Calculated properties

compound & system & functional & remark & result \\
\hline
gaseous SnEt4 & name: tetraethyltin & G0W0@ωB97X-D3(BJ)//ωB97X-D3(BJ) & not checked against measurements & binding energy of occupied level 8 (counted from the highest, with levels of like energy grouped) 14.7 eV; binding energy of occupied level 9 (counted from the highest, with levels of like energy grouped) 15.3 eV; binding energy of occupied level 10 (counted from the highest, with levels of like energy grouped) 15.5 eV; binding energy of occupied level 11 (counted from the highest, with levels of like energy grouped) 19.9 eV; binding energy of occupied level 12 (counted from the highest, with levels of like energy grouped) 20.2 eV; binding energy of occupied level 13 (counted from the highest, with levels of like energy grouped) 23.8 eV \\
•Si≡O3 defect near the interface of SiO₂ on Si-strained Si₀.₇₅Ge₀.₂₅(001) & 3.6 Å into the amorphous SiO2 from interface 2, total charge 0, reaction: Si-H + NH3 → Si-NH2 + H2 & r2SCAN & one path at one site in one model; the reactants have a lower arrangement; the products have a lower arrangement; only H's modes are counted; not checked against measurements & zero-point correction to the forward barrier (with hydrogen) -0.177 eV; zero-point correction to the forward barrier (with deuterium) -0.125 eV; zero-point correction to the reverse barrier (with hydrogen) 0.009 eV; zero-point correction to the reverse barrier (with deuterium) 0.007 eV; zero-point correction to the reaction energy (with hydrogen) -0.186 eV; zero-point correction to the reaction energy (with deuterium) -0.132 eV \\
Y on Hf's site in a stack of monoclinic HfO₂(010) between TiN(001) electrodes with 3.7 more O per nm² & 2.8 Å from the outermost electrode plane at interface 1, site bonded to 6 O, 9.4×10¹³ cm⁻² & PBEsol & one site in one model & number of Bader electrons that the electrode gains from the defect -0.25; Bader charge of the Y atom 2.17 e \\
a-Si:H (10% H, H₁₂Si₁₀₈ cell) & reaction Si-Si + H2S → Si-SH + H-Si of one molecule with one Si-Si bond, selected typical bond: 2.36 Å, target Si coordination: 4 Si, leaving Si coordination: 4 Si, angles to the bond at the leaving atom: 88°, 102°, 111° & transition-state theory on r²SCAN+rVV10 & not checked against measurements; a learned potential made the glass; other bonds change too; includes the molecule's move from another atom, where it may react more easily; no tunnelling or back reaction & log10 of the prefactor in s⁻¹ (including the zero-point term, 25 °C) 15.0; log10 of the rate constant in s⁻¹ (once the molecule is beside the bond, 400 °C) 10.8; log10 of the prefactor in s⁻¹ (including the zero-point term, 400 °C) 14.1; log10 of the rate constant in s⁻¹ (once the molecule is beside the bond, 900 °C) 12.0; log10 of the prefactor in s⁻¹ (including the zero-point term, 900 °C) 13.9 \\